Calculated properties

According to DFT-r2SCAN, Mg2SnSiN4 (space group I-42m) has a static ε_r of 9.
At the DFT (LDA) level, TlPtHfLi (space group F-43m) shows a m_e* of 1.28 mₑ.
According to PET-OMat-S (machine-learned potential), ordered CdSiP1.5Sb0.5 (space group C2) has an E_f of -0.1 eV atom⁻¹.
At the DFT-PBEsol level, VCsSSe2 (space group P-1) shows a compression modulus of 18 GPa.
At the DFT-r2SCAN level, Li3Te2 (space group P4mm) shows a ρλ product along [001] of 753.8 10⁻¹⁶ Ω m².
According to PET-OMat-S (machine-learned potential), ZnHg2PbTe4 (space group P-4m2) has a C11 of 47.23 GPa, a C12 of 16.72 GPa, a C13 of 28.60 GPa, a C33 of 46.94 GPa and a C44 of -66.12 GPa.
According to TM, KBrF (space group I4/mmm) has a calculated band gap of 2.1 eV.
At the vdW-DF3-opt1 level, Cu2LiSbS4 (space group I-42m) shows an E_f of -0.5 eV atom⁻¹.
At the MACE-MPA-0 (machine-learned potential) level, ordered Hf0.5Zr0.5RuSb (space group P-4m2) (+2.4% uniaxial strain along [110]) shows a strain-induced change in total energy of 6.625 meV atom⁻¹ and a uniaxial stress (tension positive) of 4.139 GPa.
According to HSEsol+SOC, In2Se (space group P-3m1) has a calculated band gap of 0.0 eV.
At the DFT-HSE06 level, AgPtW (space group P4/nmm) shows a volume per atom of 16 Å^3/atom.
According to MACE-MPA-0 (machine-learned potential), Li2NaP (space group R3m) has a compression modulus of 31 GPa.
According to DFT-r2SCAN, Ir2MoTa (space group I-4m2) has a lowest q = 0 optical phonon frequency ν_opt (minus sign if imaginary) of 105.5 cm⁻¹.
According to TASK, GaB2As2Sb (space group P3m1) has a directionally averaged hole effective mass (harmonic mean) of 0.166 mₑ.
According to DFT-PBEsol, IrTi (space group Pnma) has an electron-phonon resistivity at 300 K of 45 μΩ·cm.
According to DFT-r2SCAN, AlIn2Y2N5 (space group R-3m) (remark: without LO-TO splitting) has a highest phonon wavenumber at q = 0 (without LO–TO splitting) of 643 cm⁻¹.
At the PBEsol+SOC level, ordered MgSe0.2Te0.8 (space group I-4m2) (-3% biaxial strain in the (001) plane) shows a calculated band gap of 1.8 eV.
According to r²SCAN+rVV10, L11 PdPt has an average DOS within approximately ±0.2 eV of the Fermi level of 1.777 states/eV per atom and a ⟨v_F⟩ of 3.592 10⁵ m/s.
At the PET-MAD-S 1.6 (machine-learned potential) level, Hf5ZrC (space group Cm) shows a compression modulus of 98 GPa.
At the DFT-HSE06 level, GaIn2YN4 (space group Pmm2) shows a volume per atom of 15 Å^3/atom.
At the PET-OMat-S (machine-learned potential) level, Zn4CuAg (space group C2/m) shows an E_f of 0.0 eV atom⁻¹.
According to DFT-r2SCAN, ordered Mg0.25Hg0.75Se0.25Te0.75 (space group Cm) has a highest Gamma-point phonon wavenumber of the calculated cell of 260.4 cm⁻¹.
At the DFT-r2SCAN level, Cu2Ag2LaMg (space group P-3m1) (on the lattice of MgLaAg2Zn2) shows a mean nearest-neighbour distance of 2.794 Å and an avg. NN distance at the Cu site (10 neighbors) of 2.963 Å.
According to DFT-HSE06, AlIn2YN4 (space group Cmmm) has a calculated density of 7.011 g/cm³, a mean nearest-neighbour distance of 2.198 Å, a cell length a of 6.464 Å, a lattice parameter b of 9.026 Å, a unit-cell edge length c of 3.260 Å and an avg. NN distance at the Y site (6 neighbors) of 2.399 Å.
At the DFT-PBEsol level, Sn2Si2Ge (space group Cm) shows a volume per atom of 26 Å^3/atom.
According to LAK, antifluorite Mg2Si (-1% biaxial strain in the (111) plane) has a strain-induced change in total energy of 2.037 meV atom⁻¹ and a mean in-plane stress σ_∥ (positive = tensile) of -1.580 GPa.
According to PET-OMAD-S (machine-learned potential), Al3Au5PdZr3 (space group Imm2) has a highest Gamma-point phonon wavenumber of the calculated cell of 244.3 cm⁻¹.
According to WC, ordered Mg0.5Hg0.5Te (space group P3m1) has a C13 of 29.93 GPa, a C33 of 64.02 GPa, a C44 of 10.04 GPa, a ν_VRH of 0.369, a speed of sound (longitudinal, polycrystalline) of 3.178 km/s and a speed of sound (shear waves, polycrystal) of 1.446 km/s.
At the PET-MAD-S 1.6 (machine-learned potential) level, Nb2TiSi2 (space group P4/mbm) shows a volume per atom of 16 Å^3/atom.
At the DFT-r2SCAN level, ZnSr2Ba2 (space group P4/mmm) shows an E_f of 0.0 eV atom⁻¹.
According to DFT-r2SCAN, InBi2Se4Cl (space group C2/m) (remark: doubtful: it relaxed to a cell whose proportions differ from the given one's by over 8%) has a Θ_D (elastic) of 169.6 K.
According to SevenNet-l3i5+D3(BJ) (machine-learned potential), ZrPtO4 (space group I41md) has a lowest q = 0 optical phonon frequency ν_opt (minus sign if imaginary) of 59.88 cm⁻¹.